{"formula": "S interstitial at the asymmetric Σ75 (3 -4 0)/(2 -11 10) grain boundary in fcc Cu (misorientation 52.2°)", "case": "ML-potential energy ranking 57 of 62 (1 = lowest energy), solute loading 1.04 atoms per nm²", "xc": "DFT (r2SCAN)", "remark": "not checked against measurements; it moved off that site as it relaxed; may depend on the cell's size", "segregation energy from its most stable site in bulk Cu (negative if bound) [eV]": -0.94}